DFT results

At the PET-MAD (a learned potential) level, oxygen on Os(0001) at -1% strain shows an E_ads(O) at 1/4 ML of -3.36 eV, a differential E_ad of O (θ from 1/4 to 1/2 ML) of -3.05 eV, an O adsorption energy (θ = 1/2 → 1 ML) of -2.41 eV and an out-of-plane O vibration frequency at 1/4 monolayer of 529 1/cm.
According to HSE06 (VASP), a +4%-strained palladium (111) surface with adsorbed O atoms has an E_ads(O) at 1/4 ML of -1.46 eV, a differential E_ad of O (θ from 1/4 to 1/2 ML) of -0.906 eV and a change in work function at a coverage of 1/4 monolayer of 0.72 eV.
At the PET-MAD (a learned potential) level, a +1.5%-strained rhodium (111) surface with adsorbed O atoms shows an E_ads(O) at 1/4 ML of -3.06 eV, a differential E_ad of O (θ from 1/4 to 1/2 ML) of -2.51 eV, an O adsorption energy (θ = 1/2 → 1 ML) of -1.53 eV and an out-of-plane O vibration frequency at 1/4 monolayer of 498 1/cm.
At the BEEF-vdW (Quantum ESPRESSO, free layers: 2, k points: 12, layers: 4) level, O on Re(0001) shows an E_ads(O) at 1/4 ML of -3.53 eV, a differential E_ad of O (θ from 1/4 to 1/2 ML) of -3.41 eV, an O adsorption energy (θ = 1/2 → 1 ML) of -3.00 eV and an out-of-plane O vibration frequency at 1/4 monolayer of 518 1/cm.
At the the mean of r2SCAN and BEEF-vdW level, a +2.5%-strained iridium (111) surface with adsorbed O atoms shows an E_ads(O) at 1/4 ML of -1.80 eV, a differential E_ad of O (θ from 1/4 to 1/2 ML) of -1.41 eV, an O adsorption energy (θ = 1/2 → 1 ML) of -0.724 eV, a change in work function at a coverage of 1/4 monolayer of 0.10 eV, an out-of-plane O vibration frequency at 1/4 monolayer of 438 1/cm and an energy change ΔE for reversing the order of the top two layers beneath an oxygen adlayer of 0.00 eV/atom.
According to the mean of r2SCAN and BEEF-vdW, oxygen on a monolayer of Ag on Au(111) at +2% strain has an E_ads(O) at 1/4 ML of -0.538 eV, a change in work function at a coverage of 1/4 monolayer of 1.1 eV and an energy change ΔE for reversing the order of the top two layers beneath an oxygen adlayer of 0.001 eV/atom.
At the PET-MAD (a learned potential) level, oxygen on a monolayer of Zn on Co(0001) shows an E_ads(O) at 1/4 ML of -2.25 eV, a differential E_ad of O (θ from 1/4 to 1/2 ML) of -1.13 eV, an O adsorption energy (θ = 1/2 → 1 ML) of 1.19 eV and an out-of-plane O vibration frequency at 1/4 monolayer of 429 1/cm.
At the PET-MAD (a learned potential) level, a +1.5%-strained niobium (110) surface with adsorbed O atoms shows an E_ads(O) at 1/4 ML of -5.88 eV, a differential E_ad of O (θ from 1/4 to 1/2 ML) of -5.74 eV, an O adsorption energy (θ = 1/2 → 1 ML) of -5.22 eV and an out-of-plane O vibration frequency at 1/4 monolayer of 477 1/cm.
At the PET-MAD (a learned potential) level, the -4.9%-strained Ni/Cu/Co(0001) surface (one Ni layer) with adsorbed oxygen shows an E_ads(O) at 1/4 ML of -3.24 eV, a differential E_ad of O (θ from 1/4 to 1/2 ML) of -2.08 eV, an O adsorption energy (θ = 1/2 → 1 ML) of 0.495 eV and an out-of-plane O vibration frequency at 1/4 monolayer of 605 1/cm.
According to r2SCAN (our DFT code), O/Re/Pt/Re(0001) at -2% strain has an E_ads(O) at 1/4 ML of -3.51 eV, a differential E_ad of O (θ from 1/4 to 1/2 ML) of -3.51 eV, an O adsorption energy (θ = 1/2 → 1 ML) of -3.20 eV and an out-of-plane O vibration frequency at 1/4 monolayer of 541 1/cm.
At the PET-MAD (a learned potential) level, oxygen on Co(0001) at -4.5% strain shows an E_ads(O) at 1/4 ML of -3.86 eV, a differential E_ad of O (θ from 1/4 to 1/2 ML) of -2.81 eV, an O adsorption energy (θ = 1/2 → 1 ML) of -0.931 eV and an out-of-plane O vibration frequency at 1/4 monolayer of 604 1/cm.
According to the mean of r2SCAN and BEEF-vdW, oxygen on a monolayer of Os on Ru on Os(0001) at +5% strain has an E_ads(O) at 1/4 ML of -3.01 eV, a differential E_ad of O (θ from 1/4 to 1/2 ML) of -2.34 eV, an O adsorption energy (θ = 1/2 → 1 ML) of -1.83 eV, a change in work function at a coverage of 1/4 monolayer of 0.02 eV, an out-of-plane O vibration frequency at 1/4 monolayer of 435 1/cm and an energy change ΔE for reversing the order of the top two layers beneath an oxygen adlayer of -0.17 eV/atom.